Calculated properties

transition-state theory on RPBE//r2SCAN+rVV10 gives the etch step (*N)2(*NH)GeF + HF(g) + H2O(g) → (*N)2GeF2···*NH2 + H2O(g) (HF adding across the Ge-N back bond (to *NH), with H2O as the proton's relay; Ge in place of the reacting Si atom) on β-phase Si3N4 (0001) surface functionalized with NH2 at 6.0 groups/nm² and NH at 6.0 groups/nm² (1.50 nm² cell) (remark: r2SCAN+rVV10 missed its lab check on barriers; a proton is already shared or passed in the adsorbed state) a log10 of the rate constant of crossing the barrier in s⁻¹ (from the adsorbed state, 25 °C) of -10.1, a log10 of the rate constant of crossing the barrier in s⁻¹ (from the adsorbed state, 250 °C) of -0.7 and a log10 of the rate constant of crossing the barrier in s⁻¹ (from the adsorbed state, 600 °C) of 4.3.